Relaxed structures from a DFT study of Zn on Hf's site near the interface of amorphous HfO2 on amorphous InGaZnO4

They can include metastable forms and reference structures, such as a clean host or a free molecule. Learned potentials proposed many of the starting structures, and made any amorphous part.

A periodic cell (Ga40Hf79In40O320Zn41, charge -2), relaxed in HSE06:
520
Lattice="11 11 0 -11 11 0 0 0 26.3517" pbc="T T T"
O 8.083 12.262 0.048
O -4.942 8.437 0.133
O -3.121 12.107 0.062
O 6.065 8.517 0.22
In -9.294 9.344 0.224
In 1.683 9.372 0.289
O 4.285 16.833 0.437
O 4.369 5.788 0.466
O -5.794 11.101 0.48
O 5.048 11.297 0.646
Ga 0.87 4.363 0.679
O -7.565 8.35 0.674
O 3.396 8.312 0.687
Ga 0.787 15.369 0.73
O -0.625 5.61 0.874
In -1.477 13.19 0.927
O -0.693 16.616 0.874
In -1.279 2.119 0.986
Zn -5.799 13.044 0.991
O 0.17 7.973 1.132
O 0.296 18.927 1.088
Zn 4.957 13.214 1.159
Zn -4.089 7.381 1.548
O -3.352 9.845 1.524
Zn 6.971 11.593 1.478
O -3.833 5.345 1.663
Zn 6.964 7.619 1.688
O -3.828 16.532 1.701
In -6.138 9.582 1.831
In 4.739 9.623 1.848
O 0.567 10.339 1.829
In -1.365 9.469 1.861
In 9.646 9.718 1.909
O -10.232 10.283 1.855
In -9.1 12.016 1.938
In 1.734 12.065 1.906
O 0.791 2.861 1.961
O 1.835 5.389 1.955
O 0.608 13.863 1.988
O 1.792 16.372 1.998
Zn -3.757 11.641 2.087
Ga -2.022 5.485 2.21
O -7.361 13.144 2.212
In 3.603 17.647 2.215
In 3.612 6.635 2.26
O -2.286 7.428 2.312
O 3.436 13.204 2.342
Ga -2.027 16.598 2.268
O -2.19 18.551 2.253
O 7.617 10.019 2.424
O 6.536 13.317 2.397
O -4.443 13.472 2.361
Ga 0.619 6.75 2.453
Ga 0.652 17.812 2.496
O -1.773 3.653 2.649
O 2.973 10.45 2.715
O 9.529 11.899 2.658
O -1.844 12.024 2.749
O -1.827 14.766 2.68
O -5.654 7.741 2.787
O 5.313 7.779 2.818
Zn -4.856 15.286 2.79
Zn 2.915 3.779 2.872
O -7.774 10.424 2.854
Zn 2.857 14.878 2.963
Zn 6.199 15.151 2.971
O 1.909 7.836 3.134
O 2.013 18.816 3.167
O 4.47 4.876 3.437
O -5.136 10.865 3.428
O 5.428 10.724 3.528
O 4.492 15.894 3.48
O -0.573 5.923 3.622
Ga -9.38 9.608 3.602
Ga 1.484 9.619 3.571
O -0.56 16.998 3.643
Zn -6.775 11.931 3.732
Zn 8.088 13.269 3.677
In 0.084 3.844 3.79
Zn 3.989 11.903 3.78
Zn -2.906 13.519 3.825
In 0.028 14.891 3.818
O -0.736 9.298 3.933
O -0.576 20.29 3.942
O -9.699 11.602 4.119
O 1.138 11.624 4.126
Ga 7.016 10.35 4.284
O -3.359 5.967 4.538
In -1.92 7.58 4.521
O -3.321 17.035 4.515
In -1.873 18.669 4.526
O 1.98 4.049 4.562
In -0.874 11.403 4.617
In 10.265 11.408 4.609
O 1.901 15.112 4.642
In -5.222 7.13 4.738
In 5.791 7.303 4.79
O 3.656 6.839 4.897
Ga -4.187 10.353 4.889
O 6.764 14.26 4.949
O -3.752 8.616 5.002
O 7.33 8.698 5.011
O 3.688 17.81 5.008
O 8.2 11.663 5.067
O -4.206 14.265 5.099
O -0.685 2.609 5.216
O -0.821 13.666 5.231
O -2.849 11.612 5.313
O 1.994 9.43 5.418
O -7.246 12.712 5.424
In 3.648 4.846 5.508
O -8.915 9.419 5.466
O 3.643 12.77 5.467
In 3.626 15.797 5.579
Ga -3.745 4.754 5.875
Ga -3.742 15.858 5.859
Zn 5.453 13.073 5.951
Ga 2.97 8.022 6.073
O 6.034 11.095 6.144
In -8.95 11.608 6.12
In 1.959 11.611 6.115
Zn -5.555 13.155 6.089
Ga -7.993 8.004 6.173
O -5.361 5.558 6.324
O 5.636 5.661 6.268
O -5.048 11.056 6.374
O -1.096 7.481 6.459
O -0.082 10.738 6.519
O -1.072 18.503 6.479
O -0.01 21.744 6.502
O 4.739 8.464 6.64
O -6.255 8.452 6.781
Zn 0.368 8.785 6.76
Zn 0.394 19.795 6.759
Ga 7.665 11.84 6.93
Ga -0.334 3.026 6.957
Ga -0.393 14.053 6.974
Ga -3.275 11.951 7.133
Ga 4.928 10.186 7.279
O 0.077 4.748 7.437
O -2.668 4.857 7.375
O 1.821 7.415 7.357
O -2.687 15.902 7.389
O 1.816 18.427 7.429
O 3.317 4.498 7.532
Ga -6.133 10.118 7.524
O 0.047 15.756 7.484
O 1.025 1.903 7.631
Ga -1.245 6.061 7.572
O 3.159 10.676 7.645
O 0.964 12.911 7.631
O 6.494 13.197 7.631
O 3.265 15.494 7.596
Ga -1.256 17.096 7.594
O -1.794 2.128 7.719
Zn -5.438 6.923 7.726
Zn 5.518 6.983 7.715
O -7.863 10.71 7.749
O -4.547 13.213 7.748
O -1.826 13.162 7.803
Zn 1.76 5.592 8.046
O 8.458 10.554 7.993
O -2.557 10.592 8.147
Zn 1.728 16.605 8.113
In 10.352 11.381 8.414
In -0.607 11.374 8.463
O -3.815 7.262 8.703
O 7.154 7.278 8.682
O 0.619 9.518 8.836
O 0.575 20.543 8.849
In -3.187 3.367 8.864
O 5.748 10.393 8.888
In -3.225 14.471 8.918
O -5.258 10.387 9.093
Zn 2.039 2.228 9.188
Ga 4.192 4.532 9.238
O 4.468 6.443 9.226
In 7.512 9.204 9.206
Ga 2.421 9.998 9.218
Zn 2.039 13.27 9.153
O -0.77 6.645 9.316
In -3.442 9.162 9.293
Ga -8.648 9.978 9.283
Ga 4.218 15.51 9.25
O 4.505 17.414 9.266
O -0.785 17.667 9.346
Zn 5.493 12.32 9.379
Zn -5.504 12.385 9.469
O 3.946 13.661 9.548
O -7.07 13.682 9.568
Ga -0.093 8.3 10.045
O -7.379 8.886 10.025
O -4.914 15.499 9.977
O 6.109 15.46 9.972
O 2.389 5.356 10.085
O 3.61 8.904 10.079
O 2.387 16.388 10.131
Ga -0.134 19.329 10.057
O 2.148 11.465 10.243
O -8.837 11.444 10.323
O 7.139 12.927 10.258
O -3.839 12.983 10.307
O -0.915 11.897 10.421
O 10.058 11.901 10.388
In -4.68 6.568 10.548
In 6.294 6.614 10.539
Ga 3.13 7.108 10.524
Ga 3.148 18.117 10.545
O -2.023 3.934 10.586
O -1.712 8.984 10.6
O -2.03 14.963 10.623
O -1.763 20.032 10.568
Ga -1.39 5.656 10.761
Ga -1.4 16.683 10.796
O 1.357 13.738 10.944
O 1.354 2.725 10.968
O 6.472 8.779 11.047
O 1.37 7.842 11.065
O -4.52 8.741 11.101
Ga -6.082 9.828 11.099
O 1.366 18.899 11.057
Ga 4.889 9.773 11.198
O 5.011 11.599 11.249
O -5.962 11.658 11.322
In -2.694 11.686 11.371
In 8.287 11.656 11.35
Zn 0.619 0.62 11.538
In 3.393 12.819 11.548
Ga 1.7 4.391 11.623
O -2.83 6.405 11.608
Zn 0.66 11.607 11.55
In -7.61 12.84 11.593
Zn 6.781 14.367 11.644
Ga 1.701 15.387 11.639
O -2.855 17.432 11.611
Zn -4.219 14.387 11.698
O 4.512 6.715 11.82
O -0.013 5.179 11.888
O -6.461 6.713 11.872
O -0.016 16.182 11.9
O 3.478 3.916 12.173
O 3.484 14.888 12.156
In -1.162 3.234 12.46
In -2.414 8.428 12.531
In -1.141 14.231 12.468
In -2.442 19.454 12.495
O 0.257 20.946 12.546
O 0.329 9.948 12.572
O -6.749 9.41 12.792
Ga 4.442 5.253 12.886
O 4.303 9.41 12.913
O -3.075 13.17 12.907
O 7.919 13.168 12.865
Ga 4.463 16.199 12.881
Ga 1.029 19.318 12.935
Ga 1.057 8.309 12.951
O -2.911 10.496 12.996
O 7.984 10.5 12.984
O -4.833 15.543 13.144
O 6.18 15.509 13.131
O -0.225 1.573 13.19
O -0.22 12.563 13.19
O -0.607 7.478 13.35
O -8.344 12.03 13.35
O 2.637 12.026 13.309
O -0.627 18.472 13.327
O 1.998 17.701 13.433
O 2.023 6.714 13.456
Zn -5.459 8.258 13.5
O 1.178 3.926 13.599
O 1.165 14.912 13.6
Zn -3.252 5.776 13.688
Zn -3.245 16.799 13.719
O -3.759 7.622 13.83
Zn 5.62 8.405 13.77
O 7.283 7.647 13.854
Zn -0.721 10.719 13.938
Zn 10.292 10.727 13.949
O -1.598 4.607 13.978
O -1.609 15.6 13.983
Hf 0.248 5.729 14.125
Zn -7.721 10.322 14.144
Hf 0.221 16.725 14.117
Zn 3.24 10.348 14.184
Hf 1.425 2.133 14.463
Hf 1.43 13.116 14.476
Hf -3.588 11.968 14.624
Hf 7.383 11.966 14.597
O 4.279 5.564 14.715
O 4.261 16.519 14.706
O 1.842 19.861 14.718
O 1.861 8.864 14.759
O -5.368 13.261 15.082
O 5.634 13.259 15.092
Hf 2.988 18.147 15.244
Hf 3.021 7.193 15.298
O -6.279 8.21 15.333
O 8.939 10.894 15.328
O -2.051 10.874 15.368
Hf -5.34 15.242 15.392
Hf 5.658 15.238 15.416
O 4.751 8.247 15.51
O -10.35 11.318 15.503
O 0.642 11.309 15.506
O -3.654 5.176 15.629
O -4.927 10.836 15.722
O 6.061 10.826 15.72
O -2.579 13.339 15.725
O 8.417 13.363 15.673
O -3.643 16.145 15.653
O 1.662 5.706 15.82
O 1.656 16.68 15.809
O 0.082 2.804 15.927
O -0.79 6 15.904
O -8.149 13.616 15.87
O 2.875 13.626 15.857
O 0.078 13.774 15.935
O -0.786 16.992 15.908
O -7.673 10.735 16.058
O 3.262 10.8 16.081
Hf -1.826 4.277 16.173
Hf -1.795 15.249 16.189
Hf -1.036 1.171 16.52
Hf -6.495 12.261 16.532
Hf -1.018 12.135 16.563
Hf 4.529 12.243 16.556
Hf -9.689 9.729 16.692
Hf 1.315 9.752 16.738
Hf -5.156 9.042 16.788
O 7.544 7.807 16.9
O -3.483 8.044 16.948
Hf 6.007 9.09 16.979
O -0.196 8.258 17.129
O 2.411 18.865 17.117
O -0.184 19.241 17.111
O 2.409 7.864 17.174
O -5.613 15.306 17.332
Hf 0.595 6.412 17.435
O 5.406 15.319 17.354
Hf 0.618 17.399 17.438
Hf 1.729 3.323 17.503
Hf 1.787 14.343 17.5
O -0.138 4.333 17.671
O 10.371 10.581 17.737
O -0.088 15.327 17.651
O -0.52 10.6 17.805
O -2.71 4.628 17.939
O -5.902 7.424 17.927
O -5.181 12.484 18.04
O 5.906 12.52 18.042
O -2.664 15.582 17.956
O 5.184 7.501 18.059
Hf -1.952 8.755 18.148
Hf -4.22 17.081 18.136
Hf -1.986 19.66 18.1
Hf -4.263 6.124 18.189
O -1.712 1.944 18.252
O 7.564 10.066 18.257
O -1.647 12.947 18.31
O -7.564 13.295 18.286
O 3.504 13.274 18.27
O -8.792 10.261 18.351
O 2.2 10.266 18.406
O -5.917 9.939 18.507
O 4.944 10.049 18.516
O 2.13 16.144 18.546
O 0.975 1.909 18.631
O 2.079 5.138 18.559
O -3.052 10.395 18.556
O 1.061 13.01 18.713
Hf -7.463 8.506 19.018
Hf 3.542 8.531 19.053
O -2.879 7.21 19.232
Hf -5.802 14.227 19.161
Hf 5.25 14.236 19.191
O -2.821 18.118 19.203
Hf -1.224 3.741 19.284
O -0.411 6.204 19.311
Hf -1.135 14.716 19.297
O -0.39 17.121 19.315
Hf 9.866 11.402 19.59
O -5.167 5.316 19.725
O 1.683 7.797 19.737
Hf 6.305 11.249 19.68
Hf -1.305 11.376 19.668
Hf -8.446 11.829 19.711
Hf 2.602 11.847 19.712
O -5.161 16.272 19.701
O 1.665 18.759 19.675
Hf -4.691 11.263 19.755
O -1.016 20.091 19.889
O -1.002 9.05 19.966
O -4.188 13.478 20.171
O 6.873 13.579 20.219
Hf 1.357 5.787 20.374
O -6.464 12.278 20.379
O 4.607 12.298 20.382
Hf 1.401 16.765 20.372
O -2.375 4.78 20.512
O -2.351 15.685 20.534
O -7.984 9.915 20.602
O 8.172 11.065 20.626
O -10.395 11.152 20.625
O 0.556 11.188 20.64
O -1.219 2.146 20.668
O 0.359 4.076 20.724
O -6.759 7.588 20.657
O 4.269 7.62 20.699
O 3.031 9.956 20.658
O 0.439 15.033 20.72
O -1.259 13.162 20.77
O -6.844 14.843 20.801
O 4.188 14.836 20.823
Hf -1.744 6.675 20.927
O -2.897 11.173 20.92
Hf -1.728 17.566 20.918
Hf 0.788 20.105 21.047
Hf 0.813 9.148 21.07
O -5.013 9.926 21.434
O 6.042 9.946 21.41
O -8.767 13.034 21.375
O 2.327 12.989 21.423
Hf 4.664 5.734 21.591
Hf 4.649 16.737 21.633
Hf -3.513 14.528 21.75
O 0.158 18.014 21.722
O -3.073 18.77 21.741
Hf -3.459 3.618 21.804
O 0.156 7.056 21.759
Hf 0.344 2.291 21.914
O -3.051 7.842 21.898
Hf 0.424 13.231 21.874
O 2.538 5.939 21.98
O 2.522 16.928 22.011
Hf 8.005 9.722 22.219
O -4.511 5.255 22.316
Hf -6.813 9.229 22.258
Hf 4.241 9.265 22.291
Hf -6.91 13.345 22.326
O -4.499 16.209 22.274
Hf -3.096 9.795 22.41
Hf 4.18 13.346 22.373
O -0.832 20.517 22.522
O 2.115 8.711 22.626
O -0.916 9.582 22.579
O 2.075 19.685 22.601
O -2.077 5.611 22.825
O -6.97 11.229 22.834
O -2.049 16.638 22.85
O 4.158 11.262 22.898
O -4.882 13.431 22.877
O 6.244 13.43 22.945
O -2.057 2.855 23.073
O -5.934 7.405 23.087
O 5.13 7.433 23.099
O 4.142 4.312 23.23
O 4.158 15.293 23.245
O -2.354 13.926 23.287
O 0.58 0.84 23.449
O 0.504 3.447 23.54
Hf 1.565 6.984 23.454
O 0.605 11.831 23.461
O 0.377 14.403 23.519
Hf -3.759 17.756 23.516
Hf 1.483 17.981 23.462
Hf -3.772 6.752 23.595
O 8.612 11.189 23.723
O 7.412 8.746 23.927
O -2.499 11.104 24.029
O -3.805 8.798 24.112
Hf -1.287 4.425 24.277
O -7.776 13.093 24.266
O 3.264 13.12 24.328
Hf -0.613 10.438 24.391
Hf 10.37 10.442 24.373
Hf -1.323 15.437 24.361
O -7.046 9.294 24.497
O 4.029 9.32 24.546
Hf 7.542 12.806 24.478
O 0.114 6.041 24.574
O -4.887 11.344 24.582
Hf -3.761 13.066 24.627
O 0.037 17.077 24.619
O 2.996 6.413 24.704
O 2.916 17.406 24.695
O 6.208 11.318 24.756
O -5.122 5.922 24.939
O 5.873 5.895 24.896
O 0.62 8.662 24.909
Hf -6.878 11.256 24.869
O 0.542 19.674 24.892
Hf 1.228 2.074 24.992
Hf 4.21 11.289 24.953
Hf 1.192 13.067 25.012
O -2.914 3.701 25.235
Hf 4.029 4.434 25.195
O -2.49 6.433 25.22
Hf 3.903 15.433 25.213
Hf -6.438 7.47 25.345
O -2.552 17.37 25.251
Hf 4.601 7.495 25.394
Zn 7.247 9.76 25.553
O -2.798 14.661 25.625
O -5.482 14.057 25.7
Hf -0.83 7.292 25.836
Hf -3.729 10.062 25.79
O -0.14 0.777 25.893
O -0.3 3.347 25.914
O -1.713 9.251 25.885
O -0.221 11.834 25.923
O -0.304 14.346 25.918
Hf -0.903 18.338 25.926
O 2.265 3.736 25.978
O 5.342 14.261 25.982
O 2.18 14.725 26.021
O 9.249 9.325 26.067
O -8.59 11.404 26.134
O 2.35 11.399 26.123
Zn -4.239 4.697 26.221
Zn -4.009 16.042 26.215
